With GGA-PBEsol, we obtain for Al1 O4 Rb1 Si1 (P63) (on the lattice of KAlSiO4) a hole mass (harmonic mean over directions) of 2.025 m_e.
With LDA, we obtain for Ge2 Te5 Y2 (P-3m1) (-1% uniaxial strain along [1-100]) a hole mass (harmonic mean over directions) of 0.325 m_e, an energy relative to the unstrained cell of 0.663 meV/atom and a uniaxial stress, positive in tension of -0.719 GPa.
Calculations on a 2D form of Mo1 Se1 Te1 (+1.2% biaxial strain in its plane) with LDA yield a hole mass (harmonic mean over directions) of 0.609 m_e.
Calculations on As4 Ge1 O1 Se1 Si3 (P1) with GGA-PBEsol (remark: doubtful) yield a hole mass (harmonic mean over directions) of 0.272 m_e.
With GGA-PBEsol, we obtain for Bi2 Fe1 La1 O6 (R3) (remark: doubtful) a hole mass (harmonic mean over directions) of 2.059 m_e.
Calculations on Li2GeS3 (Cc) (+1.12% shear strain between [001] and [010]) with LDA yield a hole mass (harmonic mean over directions) of 0.766 m_e.
With GGA-PBEsol, we obtain for Br1 F1 Mg1 (P63/mmc) (-1.2% uniaxial strain along [1-100]) a hole mass (harmonic mean over directions) of 1.557 m_e, an energy relative to the unstrained cell of 0.028 meV/atom and a uniaxial stress, positive in tension of -0.024 GPa.
With LDA, we obtain for Al1 As6 B5 (P-6m2) a hole mass (harmonic mean over directions) of 0.439 m_e.